DFT-r2SCAN predicts that Pt<sub>2</sub>HfGa (Fm-3m) has an average volume per atom of 16.6 Å3/atom.

DFT-r2SCAN gives Ac<sub>2</sub>CuSnO<sub>6</sub> (C2/m) a magnetic moment of 0.00 Bohr magnetons per atom.

DFT-r2SCAN predicts that Y6PdAg5 (Cmmm) has a G-modulus of 29.7 GPa, an elastic modulus of 78.9 GPa, a Poisson's ratio of 0.33, a volumetric mass density of 6.98 g/cm3, a modulus of hydrostatic compression of 75.9 GPa and a universal anisotropy factor A<sub>U</sub> of 0.06.

DFT-r2SCAN gives PrMgSi2 (I41/amd) (remark: metallic, and in good metals electrons carry most of the heat) a B/G of 1.35, a longitudinal speed of sound of 5.93 km s⁻¹, a speed of sound (transverse waves) of 3.62 km s⁻¹, a mean acoustic wave velocity of 4.00 km s⁻¹, a θ<sub>Debye</sub> of 431 K and a κ<sub>min</sub> of 0.96 W m-1 K-1.

DFT-r2SCAN gives Ca<sub>2</sub>Zn<sub>3</sub>Ge (Fmmm) a 3d orbital population per Zn atom (occupied states) of 10, an occupied Zn 3d band center relative to the Fermi level of -7.35 eV, a 4s orbital population per Ge atom (occupied states) of 1.8, an occupied Ge 4s band center relative to the Fermi level of -8.37 eV, a 4p orbital population per Ge atom (occupied states) of 4.2 and an occupied Ge 4p band center relative to the Fermi level of -2.20 eV.

DFT-r2SCAN predicts that Ag<sub>3</sub>S<sub>2</sub> (Fdd2) has an average volume per atom of 20.2 Å3/atom.

DFT-r2SCAN predicts that LiAc<sub>3</sub>Ru<sub>2</sub>O<sub>9</sub> (P-3m1) has a minimum ruthenium–oxygen bond distance d<sub>min</sub> of 1.94 Å, a minimum lithium–oxygen bond distance d<sub>min</sub> of 2.03 Å and a minimum actinium–oxygen bond distance d<sub>min</sub> of 2.72 Å.

DFT-r2SCAN predicts that MgRuB4 (Pbam) has a mean imaginary part of the interband dielectric function from 800 to 2500 nm of 15.

DFT-r2SCAN predicts that Y<sub>2</sub>Pt<sub>4</sub>Ge<sub>3</sub>Sb (P-4m2) has an interband part of Im ε(ω) at a photon energy of 0.5 eV of 60, an interband part of Im ε(ω) at a photon energy of 0.75 eV of 25, an interband part of Im ε(ω) at a photon energy of 1 eV of 18, an interband part of Im ε(ω) at a photon energy of 1.25 eV of 21, an interband part of Im ε(ω) at a photon energy of 1.5 eV of 20 and an interband part of Im ε(ω) at a photon energy of 2 eV of 17.

DFT-r2SCAN predicts that VSb(SeO3)4 (P21/c) has a bandgap pressure coefficient α<sub>P</sub> of 15.2 meV/GPa, a calculated derivative of the band gap with respect to ln V of -0.66 eV, a calculated slope of the minimum direct gap vs. ln(V/V<sub>0</sub>) of -0.21 eV, a log-log slope of magnetic moment versus volume of 0.05 and a modulus of hydrostatic compression of 43.4 GPa.

r2SCAN+rVV10 gives Cs<sub>2</sub>Yb<sub>2</sub>AsP (P4mm) a partial DOS of Yb 5d states at E<sub>F</sub> per eV and Yb atom of 0.007, a partial DOS of Yb 4f states at E<sub>F</sub> per eV and Yb atom of 1.02, a partial DOS of As 4s states at E<sub>F</sub> per eV and As atom of 0.00, a partial DOS of As 4p states at E<sub>F</sub> per eV and As atom of 0.006 and a partial DOS of P 3p states at E<sub>F</sub> per eV and P atom of 0.006.

DFT-r2SCAN gives La<sub>2</sub>Zn<sub>15</sub>Al<sub>2</sub> (R-3m) a G-modulus of 63.7 GPa, an elastic modulus of 154 GPa, a Poisson's ratio of 0.21, a volumetric mass density of 6.99 g/cm3, a modulus of hydrostatic compression of 88.4 GPa and a universal anisotropy factor A<sub>U</sub> of 0.01.